Compound & Space group & Method & Remark & ΔH_mix relative to TiO2 (P42/mnm) and HfO2 (P42/mnm) [meV/atom] \\
\hline
HfTi3O8 & #71 & PBEsol0 & doubtful: it includes the strain energy of another functional's geometry & 21.49 \\